ytterbium(II) bromide(001) surface (Pbcn), 10.8 Å slab by DFT-PBEsol -> surface energy 0.3 J/m²